DFT results

Within GGA-PBEsol, substitutional Ge on the C site in LaPt2B2C in I4/mmm (substituted fraction x = 1/5) is found to have a substitution energy E_sub of 2.27 eV. Within AM05, neutral interstitial Zn in Ba2Zn6Sn3 in P31m (33 atoms per supercell, pure elements as reference) (remark: doubtful: it includes the strain energy of another functional's geometry) is found to have an energy of formation of -0.11 eV. A (100) slab of LaPdGeN in P4/nmm (film thickness 3.9 Å) was studied in GGA-PBEsol, where its work function equals 2.94 eV. A (100) slab of ordered Mg0.75Zn0.25Ga in Immm (film thickness 4.5 Å) was studied in r²SCAN, where its work function equals 3.44 eV. A (11-20) slab of LaAuO in R-3m (film thickness 8.1 Å) was studied in r²SCAN, where its surface energy equals 0.74 J/m2. Within HSE, Ag7Cu2 in R-3 is found to have a calculated energy band gap of 0.00 eV. Within GGA-PBEsol, Al substituting for Ga in Ti3Ga in Pm-3n (1 in 8) is found to have a near-Fermi-level density of states (DOS, window half-width ≈ 0.4 eV) of 1.305 states/eV per atom. Within GGA-PBEsol, a (100) slab of LaGa3Al in I4mm (film thickness 4.5 Å) (remark: doubtful) is found to have a near-Fermi-level density of states (DOS, window half-width ≈ 0.2 eV) of 0.793 states/eV per atom.